DFT results

formula & symmetry & theory & real part of the relative permittivity at 633 nm & optical dielectric constant (imaginary part, 633 nm) \\
\hline
BaPd5Al2 & Immm, No. 71 & r2SCAN & -2.3 & 21 \\
Ag4SF2 & P21/m, No. 11 & r2SCAN & 7.2 & 3.2 \\
CaLaSb4 & Cmmm, No. 65 & r2SCAN+rVV10 & -3.2 & 8.6 \\
ZrCo6Ge6 & Immm, No. 71 & r2SCAN & 6.7 & 14 \\
Eu2O2S & P-3m1, No. 164 & r2SCAN & 3.4 & 1.9 \\
Sc5PtCu2 & I4/mcm & r2SCAN & -4.3 & 14 \\
La2Pd6SiB & R-3m, No. 166 & r2SCAN & 1.6 & 16 \\
ScCd2Sn & P4/mmm, No. 123 & r2SCAN & -13 & 27 \\
Hf6Ga2B & P-62m & r2SCAN & 3.4 & 26 \\
WNi2Rh2 & C2/m & r2SCAN & -1.4 & 37 \\
AgGaSn & P4/nmm & r2SCAN & -28 & 23 \\
Pt8Cu3B2 & C2/m, No. 12 & r2SCAN & -4.4 & 21 \\